DFT-r2SCAN run on Cl/Si(100)-(2×1) (two Cl per dimer, one on each atom), one impact of a neutral 35 eV Ar atom, incident along the normal, aimed at a point 0.1 Å from the highest atom, which is Cl, on a line that passes 0.10 Å from Cl 1.9 Å above the top and 0.67 Å from Si at the top, slab at 0 K (remark: not checked against measurements; one trajectory, not a mean) finished: net energy change of the relaxed slab plus any departed species at rest, relative to the pristine slab and the free projectile = 9.08 eV